Calculated properties

Formula; System; Functional; Remark; Interlayer separation measured between the facing planes of atoms [Å]
a bilayer of SnSSe (Se-Sn-S from the bottom) on SnS2 in AbC AcB stacking; sites lettered from the bottom, anions in capitals, strained to a common lattice; optB86b-vdW; "not checked against measurements; sensitive to the choice of valence shells"; 2.959